1. CsNiO₂ (No. 12): r2SCAN+U V/N 22 Å^3/atom
2. LiFeSi₂O₆ (No. 14), element: Li: r2SCAN+U average binding energy of the Li atoms 5.18 eV atom⁻¹, average voltage for full Li extraction 5.18 V, (V_filled − V_empty)/V_empty for Li insertion 4.3 %, E_hull of the fully Li-depleted phase (that phase excluded from the hull) 153 meV/atom, mean Li extraction potential from full to zero Li content 5.18 V
3. NH₄(HF)₂F (No. 44): derived from G0W0@HSE06 Eg(G0W0) − Eg(HSE06) 3.46 eV
4. AlCrO₃(AsO₄) (No. 2), no spin: r²SCAN V/N 12 Å^3/atom
5. BiRhTe₂ (No. 11): r2SCAN+rVV10 formation energy from the elements -0.3 eV atom⁻¹
6. rhombohedral La2NiMnO6 (R-3), transition: Curie: r2SCAN+U fit to orders paramagnetic Curie temperature θp by total-energy mapping of magnetic orders 340 K, magnon bandwidth from energy mapping 184 meV, spin wave stiffness coefficient from exchange constants fitted to spin configurations 152 meV Å²; vs experimental value: La2NiMnO6 (double perovskite): Curie-Weiss temperature 274 K (ceramic, Curie-Weiss fit)
7. Nb6Fe16Al4Si3 (I4/mmm), double counting: fixed, kelvin: 600: PBEsol+DMFT at 600 K with a fixed double counting, paramagnetic calculated paramagnetic-phase band gap from dynamical mean-field theory 0.0 eV, mass renormalisation factor within DMFT 1.8, γ_DMFT per f.u. 154.1 mJ/(mol K²), max. long-lived local moment mz (DMFT, PM phase) 0.8 μB, largest instantaneous local magnetic moment along one axis from DMFT 1.97 μB
8. Rb₂Tl₂Al₃F₁₃ (No. 12): r2SCAN+rVV10 formation energy from the elements -3.4 eV atom⁻¹